{"formula": "NH2/NH-terminated amorphous Si3N4 (4.3 NH2/nm², 4.3 NH/nm²)", "case": "benzenethiol adsorbed, 1.16 nm² surface unit cell, gas-phase pressure of 10 Pa", "xc": "transition-state theory on r2SCAN+rVV10", "remark": "not checked against measurements; one patch of a glass that a learned potential made; the slab has a lower form", "log10 of the fractional coverage of physisorbed or chemisorbed intact molecules in equilibrium with the gas at 250 °C, not counting reactions": -6.0}
{"formula": "amorphous SiO2 with 4.1×10¹⁴ OH/cm²", "case": "bis(ethylcyclopentadienyl)ruthenium adsorbed on a full inhibitor layer of acetylacetone (enol) (bound by Hacac → C5H7O2* + H*; 0.7 per nm²), 1.45 nm² surface unit cell, gas-phase pressure of 10 Pa", "xc": "transition-state theory on rev-vdW-DF2//r2SCAN+rVV10", "remark": "not checked against measurements; one patch of a glass that a learned potential made; the slab has a lower form; with estimated vibrations", "log10 of the fractional coverage of physisorbed or chemisorbed intact molecules in equilibrium with the gas at 250 °C, not counting reactions": -5.8}
{"formula": "TiN (100), bare", "case": "MoOF4 adsorbed on a full inhibitor layer of acetylacetone (enol) (bound by Hacac → C5H7O2* + ½ H2; 3.4 per nm²), less one molecule per cell,, 1.78 nm² surface unit cell, gas-phase pressure of 10 Pa", "xc": "transition-state theory on rev-vdW-DF2//r2SCAN+rVV10", "remark": "not checked against measurements; its electronic state is in doubt; with estimated vibrations", "log10 of the fractional coverage of physisorbed or chemisorbed intact molecules in equilibrium with the gas at 400 °C, not counting reactions": 0.0}
{"formula": "pristine Ru(0001)", "case": "H2O adsorbed on a full inhibitor layer of hexanethiol (bound by HexSH → C6H13S* + ½ H2; 5.7 per nm²), 1.57 nm² surface unit cell, gas-phase pressure of 10 Pa", "xc": "transition-state theory on optB88-vdW//r2SCAN+rVV10", "remark": "r2SCAN+rVV10 missed its lab check on layers' densities and losses", "log10 of the fractional coverage of physisorbed or chemisorbed intact molecules in equilibrium with the gas at 250 °C, not counting reactions": -9.0}
{"formula": "amorphous Al2O3 with 7.2×10¹⁴ OH/cm²", "case": "tetrakis(dimethylamido)molybdenum adsorbed on a full inhibitor layer of (dimethylamino)trimethylsilane (bound by SiMe3(NMe2) + H* → SiC3H9* + C2H7N; 2.7 per nm²), less one molecule per cell,, 1.11 nm² surface unit cell, gas-phase pressure of 10 Pa", "xc": "transition-state theory on r2SCAN+rVV10", "remark": "not checked against measurements; one patch of a glass that a learned potential made; the slab has a lower form; with estimated vibrations", "log10 of the fractional coverage of physisorbed or chemisorbed intact molecules in equilibrium with the gas at 250 °C, not counting reactions": -7.1}
{"formula": "pristine W(110)", "case": "SiH3(NSi2H6) adsorbed on a full inhibitor layer of (dimethylamino)trimethylsilane (bound by SiMe3(NMe2) → SiC5H14N* + ½ H2; 2.0 per nm²), 1.48 nm² surface unit cell, gas-phase pressure of 10 Pa", "xc": "transition-state theory on r2SCAN+rVV10", "remark": "not checked against measurements; the inhibitors move aside, over an unknown barrier; with estimated vibrations", "log10 of the fractional coverage of physisorbed or chemisorbed intact molecules in equilibrium with the gas at 250 °C, not counting reactions": 0.0}
{"formula": "amorphous HfO2 with 6.7 OH per nm²", "case": "H2 adsorbed on a full inhibitor layer of bis(dimethylamino)dimethylsilane (bound by SiMe2(NMe2)2 + H* → SiC4H12N* + C2H7N; 1.7 per nm²), 1.19 nm² cell, gas at 10 Pa", "xc": "transition-state theory on r2SCAN+rVV10", "remark": "this method missed its lab check on layers' densities and losses; one patch of a glass that a learned potential made", "log10 of the fractional coverage of physisorbed or chemisorbed intact molecules in equilibrium with the gas at 250 °C, not counting reactions": -7.1}
{"formula": "bare Cu(111)", "case": "tetrakis(dimethylamido)hafnium adsorbed on a full inhibitor layer of iodoethane (bound by EtI → C2H5* + I*; 2.7 per nm²), less one molecule per cell,, 1.48 nm² cell, gas at 10 Pa", "xc": "transition-state theory on optB88-vdW//r2SCAN+rVV10", "remark": "not checked against measurements; with estimated vibrations", "log10 of the fractional coverage of physisorbed or chemisorbed intact molecules in equilibrium with the gas at 250 °C, not counting reactions": -4.4}
{"formula": "amorphous WO3 with 4.1 OH per nm² (a model of tungsten's native oxide), carrying the product of O-H* + MoO2Cl2 → O-MoO2Cl* + HCl", "case": "H2 adsorbed, 1.46 nm² surface unit cell, gas-phase pressure of 10 Pa", "xc": "transition-state theory on r2SCAN+rVV10", "remark": "not checked against measurements; one patch of a glass that a learned potential made; the precursor's own reaction is doubtful", "log10 of the fractional coverage of physisorbed or chemisorbed intact molecules in equilibrium with the gas at 250 °C, not counting reactions": -7.2}
{"formula": "pristine Mo(110)", "case": "tricarbonyl(trimethylenemethane)ruthenium adsorbed on a full inhibitor layer of pyridine (bound by pyridine → C5H4N* + ½ H2; 4.6 per nm²), 1.54 nm² surface unit cell, gas-phase pressure of 10 Pa", "xc": "transition-state theory on r2SCAN+rVV10", "remark": "not checked against measurements; with estimated vibrations", "log10 of the fractional coverage of physisorbed or chemisorbed intact molecules in equilibrium with the gas at 250 °C, not counting reactions": -9.6}